Simulation summary

Calculations on Ga3InSSe3 (space group P3m1, No. 156) (ε_biax = -1% in the (0001) plane) with rev-vdW-DF2 yield a volume of 24.9 Å³/atom.

With r2SCAN+D3(BJ), we obtain for Al8S3Se5 (space group Cm, No. 8) a mean distance from the Al site to its 4 nearest neighbours of 2.436 Å.

With DFT (PBEsol), we obtain for AlInO6Zn3 (space group R3m, No. 160) (ε_[0001] = -1%, uniaxial) a lattice constant a of 3.260 Å, a lattice constant c of 40.87 Å, a density of 5.746 g/cm³, a mean distance to the nearest neighbour of 1.943 Å, a shortest distance from Zn to its first shell of neighbours of 1.941 Å and a longest distance from Zn to its first shell of neighbours of 1.984 Å.

With RPBE, we obtain for AlCu2InO4 (space group C2/m, No. 12) (ε_biax = -1% in the (001) plane) a volume of 12.5 Å³/atom.

With DFT-LDA, we obtain for Al3NPSb (space group P3m1, No. 156) (ε_[11-20] = +3%, uniaxial) a volume of 19.0 Å³/atom.

With HSE06@PBE, we obtain for 10H-SZn (initially P63mc) a calculated smallest direct gap of 3.336 eV. In experiments on SZn (zincblende, F-43m), the band gap is 3.66 eV (300 K, direct).

With WC, we obtain for macedonite (O3PbTi) (ε_biax = +2% in the (110) plane) a calculated smallest direct gap of 2.323 eV.

Calculations on MoN2Ti (space group P3m1, No. 156) with DFT-LDA yield a density of states within about 0.2 eV of the Fermi level of 0.420 states/eV per atom and a mean Fermi velocity of 2.505 10⁵ m/s.

With SevenNet-l3i5+D3(BJ) (machine-learned potential), we obtain for MgO6Zn5 (space group P31m, No. 157) (ε_biax = -0.75% in the (0001) plane) a volume of 12.0 Å³/atom.

With DFT (PBEsol), we obtain for an atomically thin sheet of AgCl an electron affinity of 4.91 eV.

Calculations on S2Se3Sn5 (space group R-3m, No. 166) (-3% uniaxial deformation along [100], cell otherwise fixed) with CHGNet 0.3.0 (machine-learned potential) yield an energy relative to the unstrained cell of 3.574 meV/atom and a uniaxial stress, positive in tension of -1.333 GPa.

Calculations on Hf2O8SnZr (space group Cmmm, No. 65) (under an applied pressure of 6 GPa) with GLLB-SC yield a calculated band gap of 5.67 eV.